Calculated properties

Task: estimate the hybrid DFT (HSE06) result for trigonal BaZnO2 (barium zincate) [P3121, no. 152] (carriers: holes).
Answer: hole mass in HSE06, in the lightest direction 3.92 mₑ, hole mass in HSE06, in the heaviest direction 4.61 mₑ, assured density-of-states mass of the holes in HSE06 3.78 mₑ, complexity factor of the holes in HSE06 1.3, assured complexity factor of the holes in HSE06 1.3 and least vertical distance from the holes' band to the next, near its edge, in HSE06 0.01 eV

Q: What does hybrid DFT (HSE06) give for Ga4SnSb2Se [I-4] (carriers: holes)?
A: The hole mass in HSE06, in the lightest direction is 0.17 mₑ, the hole mass in HSE06, in the heaviest direction is 0.46 mₑ, the assured density-of-states mass of the holes in HSE06 is 0.18 mₑ, the complexity factor of the holes in HSE06 is 0.7, the assured complexity factor of the holes in HSE06 is 0.7 and the least vertical distance from the holes' band to the next, near its edge, in HSE06 is 0.15 eV.